Calculated properties

When Ag$_6$Au$_2$Fe (space group C2/m) is calculated with HSE06, the magnetic moment is 0.40 μB per atom.
We ran SevenNet-0 (machine-learned potential) on Pd2Ni12CuAg (space group Cmmm) and found that its G$_H$ is 51.41 GPa, its Young's modulus (Voigt–Reuss–Hill average) is 141.0 GPa, its ν$_{VRH}$ is 0.371, its polycrystalline P-wave velocity is 5.153 km s⁻¹, its transverse acoustic velocity v$_T$ in polycrystalline form is 2.332 km s⁻¹ and its Debye characteristic temperature from elastic data is 342.4 K.
When Zr5RuFe4 (space group P4/mmm) (on the lattice of Ti5RuFe4) is calculated with MGGAC, the mean density of states in a window of roughly ±0.2 eV centred on E$_F$ is 0.281 states/eV per atom.
We ran PBEsol on Ni6ZnIn (space group P-6m2) (nonmagnetic calculation) and found that its mean density of states in a window of roughly ±0.2 eV centred on E$_F$ is 1.623 states/eV per atom and its total energy relative to the FM-initialised calculation is 9.73 meV per Ni atom.
When WBi$_2$O$_6$ (space group Aea2) (biaxially strained by -2% in the (100) plane) is calculated with HSE06 (remark: doubtful), the average electron effective mass is 1.68 mₑ.
When MoCrV8 (space group #12) is calculated with HISS, the calculated electronic band gap is 0.00 eV.
We ran r2SCAN on GaAg$_2$O$_4$ (space group I4$_1$/a) and found that its volumetric mass density is 7.205 g cm⁻³, its mean NN distance is 1.980 Å, its lattice parameter along the a axis is 5.521 Å, its c-axis length is 10.57 Å and its average of the 8 shortest interatomic distances from the Ga site is 2.307 Å.
When AlPdCaGe (space group R3m) is calculated with AM05, the calculated electronic band gap is 0.00 eV.
When BiBaF$_6$ (space group C2/m) is calculated with rev-vdW-DF2 (remark: doubtful: it relaxed to a cell whose proportions differ from the given one's by over 8%), the calculated electronic band gap is 0.00 eV.
When Pd$_6$MnMg (space group I4mm) is calculated with r²SCAN+rVV10, the magnetic moment is 0.67 μB per atom.
We ran HISS on SnZrBa$_2$O$_6$ (space group P4/mmm) (remark: doubtful) and found that its directionally averaged hole effective mass (harmonic mean) is 1.115 mₑ.
When C16H22Br6F2N2Pb (space group P-1) is calculated with r²SCAN+D3(BJ) (remark: doubtful: two programs disagree under rVV10), the average electron effective mass is 2.52 mₑ.
When Cu$_6$Ta$_7$ (space group R-3m) (+1.5% (0001) biaxial strain, out-of-plane dimension fixed) is calculated with r2SCAN, the mean density of states in a window of roughly ±0.4 eV centred on E$_F$ is 0.737 states/eV per atom and the mean in-plane stress σ$_∥$ (positive = tensile) is 6.517 GPa.
We ran r2SCAN on HgPb$_2$Se$_2$Cl$_2$ (space group C2/m) and found that its directionally averaged hole effective mass (harmonic mean) is 2.227 mₑ.
We ran GFN1-xTB (tight binding) on AgCuCl6 (space group R-3) (at 3 GPa) and found that its mean density of states in a window of roughly ±0.2 eV centred on E$_F$ is 0.636 states/eV per atom.
We ran HSE06 on NaC$_9$H$_7$O$_7$ (space group P-1) (uniaxial strain ε = -1.5% along [001]) and found that its calculated min. direct gap is 4.489 eV.
We ran SCAN on MoW$_2$Se$_4$Te$_2$ (space group P3m1) (biaxially strained by +0.75% in the (0001) plane) and found that its average electron effective mass is 0.41 mₑ.
We ran HSE06 on Ge2Sn3ZnO6 (space group P4mm) (remark: doubtful: it includes the strain energy of another functional's geometry) and found that its formation energy is -1.08 eV/atom.
When CoBaC$_2$O$_6$ (space group R-3m) is calculated with MACE-MPA-0 (machine-learned potential), the minimum optical phonon frequency ω$_{min}$ at the Γ point (imaginary modes negative) is -107.8 1/cm.
We ran PBEsol on V3Mo3Ge2 (space group Pmm2) and found that its V/N is 14.0 Å3/atom.
When YNi5Al2 (space group I4/mmm) is calculated with PBEsol, the mean density of states in a window of roughly ±0.2 eV centred on E$_F$ is 0.377 states/eV per atom.
We ran r2SCAN on Ag2ZnSiSeTe3 (space group Cm) and found that its V/N is 28.4 Å3/atom.
When ReSnS$_4$ (space group C2/m) is calculated with LDA, the mean density of states in a window of roughly ±0.2 eV centred on E$_F$ is 0.822 states/eV per atom, the spin polarization near the Fermi level is 18.10 % and the maximum site-projected spin moment is 0.419 μB.
We ran PET-MAD-S 1.6 (machine-learned potential) on In$_2$ZnAg (space group R-3m) and found that its formation energy is 0.04 eV/atom.
When GeAsS$_3$ (space group C2/m) is calculated with rev-vdW-DF2, the onset of the high-absorption region (α ≥ 10/μm) is 1.903 eV, the reflectance at 589 nm is 40.71 %, the RI at 589 nm is 4.333, the RI at 193 nm is 1.571 and the optical extinction coefficient at a wavelength of 193 nm is 1.697. Experimentally, GeAsS3 (amorphous) has a refractive index of 2.369 (at 632.8 nm, before light exposure, film under 100 nm thick, ellipsometry).
When Nb$_5$Sb (space group Cmmm) is calculated with PET-OMat-S (machine-learned potential), the V/N is 18.7 Å3/atom.
We ran HSE06 on RuCu4Ni4 (space group I4/mmm) and found that its formation energy is 0.06 eV/atom.
When TiHf$_4$S$_5$Se$_5$ (space group P3m1) (biaxially strained by -1% in the (0001) plane) is calculated with HSE06+D3(BJ) (remark: doubtful: the run may have ended in a false, metastable or unconverged electronic or spin state), the calculated electronic band gap is 0.67 eV.
We ran PBEsol on MnTiMoCo (space group P4mm) and found that its magnetic moment is 0.63 μB per atom.
We ran LDA on ReTa$_3$S$_8$ (space group P-6m2) and found that its mean density of states in a window of roughly ±0.4 eV centred on E$_F$ is 0.615 states/eV per atom.
We ran HSE06 on Au$_4$TiMg (space group Cmmm) and found that its mean density of states in a window of roughly ±0.2 eV centred on E$_F$ is 0.257 states/eV per atom, its G$_H$ is 51.90 GPa, its Young's modulus (Voigt–Reuss–Hill average) is 138.7 GPa, its ν$_{VRH}$ is 0.336, its polycrystalline P-wave velocity is 3.872 km s⁻¹ and its transverse acoustic velocity v$_T$ in polycrystalline form is 1.923 km s⁻¹.
When Zr$_3$CaSr$_2$O$_9$ (space group Pm) is calculated with PBEsol, the average electron effective mass is 0.74 mₑ.